Calculations on thermal ALD of Rh on Rh(111) from Rh(Me-amd)(CO)2, then O2 (doses: 10 Pa for 2 s then 100 Pa for 10 s, with 5 s purges, Me-amd: N,N'-dimethylacetamidinate) with a mean-field microkinetic model on optB88-vdW//rev-vdW-DF2 (worse than guessing on published processes) (remark: this model missed its lab check; the model has no sink for the precursor's carbon, so any that stays limits growth) yield a lowest temperature of the ALD window (scanned from 50 to 400 °C) of 300 °C.